Simulation summary

When D023 HfAl3 [I4/mmm] is calculated with r2SCAN, the energy released on reaction with solid magnesium is 0.00 eV per Mg atom and the first-step mass gain due to Mg uptake is 0.0 %.
When cubic In1 Lu3 O1 [No. 221] is calculated with r2SCAN (remark: the crystal is unstable), the energy released on reaction with solid magnesium is 0.61 eV per Mg atom.
When rhombohedral Ba4 Br1 N2 Pd1 [No. 166] is calculated with r²SCAN+rVV10 (remark: the crystal is unstable), the energy released on reaction with solid magnesium is 3.93 eV per Mg atom.
We ran r²SCAN+rVV10 on trigonal Te2 Y1 Zr1 [No. 164] (remark: the crystal is unstable) and found that its energy released on reaction with solid magnesium is 1.92 eV per Mg atom.
When V6C5 [P3112] is calculated with r2SCAN, the energy released on reaction with solid magnesium is 0.00 eV per Mg atom and the first-step mass gain due to Mg uptake is 0.0 %.
We ran r2SCAN on orthorhombic C9 Cs1 Ni3 Y4 [No. 31] (remark: the crystal is unstable) and found that its energy released on reaction with solid magnesium is 0.03 eV per Mg atom.
We ran r2SCAN on NaYC3 [Pmmn] (remark: the crystal is unstable) and found that its energy released on reaction with solid magnesium is 0.02 eV per Mg atom.
When Lu2Zr2Cu2O [I4/mmm] is calculated with r2SCAN (remark: the crystal is unstable), the energy released on reaction with solid magnesium is 0.94 eV per Mg atom.
When tetragonal Mg2 Pt1 Sc2 [No. 139] is calculated with r2SCAN, the energy released on reaction with solid magnesium is 0.00 eV per Mg atom and the first-step mass gain due to Mg uptake is 102.0 %.
When orthorhombic Al2 Nd1 Pt1 [No. 63] is calculated with r2SCAN, the energy released on reaction with solid magnesium is 0.02 eV per Mg atom and the first-step mass gain due to Mg uptake is 37.7 %.
We ran r2SCAN on trigonal In3 O2 Sr9 [No. 164] (remark: the crystal is unstable) and found that its energy released on reaction with solid magnesium is 0.62 eV per Mg atom.